La1 Mn1 Ru1 Si2 (No. 5) by PBEsol → formation energy -0.71 eV per atom
C1 Se2 (No. 136) by HSE06+D3 → computed smallest direct gap 3.254 eV, elastic constant C11 2.78 GPa, elastic constant C12 2.79 GPa, elastic constant C13 2.48 GPa, elastic constant C33 3.89 GPa, elastic constant C44 0.91 GPa